Simulation summary

LaAgZnAl2 (space group #44) / HSE12s+SOC / theoretical VBM–CBM gap: 0.00 eV
Pb2SrHf2O7 (space group I4/mmm) / DFT (PBEsol) / me*: 0.62 mₑ
CSe2 (space group #167) / PET-OMAD-S+D3(BJ) (machine-learned potential) / mean atomic volume: 24.8 Å^3/atom
Li3Sb (space group #225), (001)-plane biaxial strain: +3% / r2SCAN meta-GGA / density: 3.295 g cm⁻³ / average nearest-neighbor distance: 2.860 Å / minimum first-shell coordination distance d_min of Sb: 2.860 Å / maximum first-shell Sb–neighbour separation r_max: 2.860 Å / ε⊥ (normal to the (001) plane): -2.775 %; vs experimental value: unstrained Li3Sb (β, Fm-3m): density = 3.29 g/cm³